Formula & Case & Method & Remark & Log10 of the defect's diffusivity in cm²/s (at 100 °C, Fermi level at the conduction band minimum, with trapping at charge -1) & Log10 of the defect's diffusivity in cm²/s (at 200 °C, Fermi level at the conduction band minimum, with trapping at charge -1) \\
\hline
interstitial hydrogen in amorphous indium gallium zinc oxide (In:Ga:Zn = 1:4:1) & average over samples & r2SCAN + transition-state theory & a learned potential made the glass; the activation energy is too high, to judge by measurements & -19.3 & -15.5 \\